At the r²SCAN level, mercury incorporated on the indium sublattice (Hg_In) in Pd3In in Pmmn, #59 (1 in 8) shows a density of states within about 0.4 eV of the Fermi energy of 0.482 states/eV per atom.
According to vdW-DF2, palladium incorporated on the gallium sublattice (Pd_Ga) in zinc gallate in I4_1/amd, #141 (1 in 8) has a total magnetic moment per cell of 0.964 Bohr magnetons and a largest local spin magnetic moment μ_spin of 0.548 Bohr magnetons.
According to HSE06, the (100) surface plane of Ag2Al2SSe3 in C2, #5 (10.8 Å film) has a calculated direct gap E_g,dir of 2.683 eV.
According to r²SCAN, FeCoPd2P2 in P-4m2, #115 has a calculated E_g of 0.0 eV.
At the LAK level, PbRuO3 in P63mc shows a density of states within about 0.4 eV of the Fermi energy of 0.571 states/eV per atom.
According to rVV10, a 2D slab of In8Te2Se3S3 in Cm, #8 (2 layers) has a direction-averaged hole mass m_h (harmonic mean) of 1.867 mₑ.
At the PBEsol level, MgIrP in P-62m shows a formation energy per atom of -0.6 eV atom⁻¹.
According to PBEsol, a neutral chromium antisite on the vanadium site (Cr_V) in TiVCrMn in F-43m, #216 (32-atom cell, from the pure elements) has an energy of formation of 0.1 eV.
At the r2SCAN+D3(BJ)+SOC level, Ca3Zn2As4 in C2/m, #12 shows a density of states within about 0.4 eV of the Fermi energy of 0.113 states/eV per atom.
At the PBEsol level, L12 Fe3Pt shows a density of states within about 0.4 eV of the Fermi energy of 1.250 states/eV per atom, a degree of spin polarisation around E_F of -26.87 %, a largest local spin magnetic moment μ_spin of 2.573 Bohr magnetons, a spin-orbit-induced magnetic anisotropy energy (positive for an easy axis) of 0.000 meV atom⁻¹, a MAE per unit volume (positive for easy-axis anisotropy) of 0.000 MJ/m³ and an orbital contribution to the magnetic moment of the most magnetic element of 0.082 Bohr magnetons. Experiment gives it an ordered moment of 2.7 μB (Cu3Au type, for Fe, 4.2 K, atomically ordered).
According to HSE06, gallium incorporated on the lead sublattice (Ga_Pb) in LiPbBr3 in P2_1/m, #11 (1 in 6) has an energy of substitution of 1.5 eV.
According to PBEsol, the (010) surface plane of laurionite-type HPbOI (4.2 Å film) has an electron affinity χ of 2.8 eV.